First-principles data

| Formula | Symmetry | Method | Remark | Formation energy from the elements [eV atom⁻¹] |
|---|---|---|---|---|
| InGa$_2$N$_2$Sb | Cm, no. 8 | MACE-MPA-0 (machine-learned potential) | - | -0.03 |
| Mo$_4$Ag | I4/m, no. 87 | PET-OMat-S (machine-learned potential) | - | 0.34 |
| TiRhAg$_2$Al$_8$ | P422, no. 89 | MS0 | doubtful: it includes the strain energy of another functional's geometry | -0.23 |
| RbLiMgS$_2$ | I$\bar{4}$m2, no. 119 | PBEsol | - | -1.38 |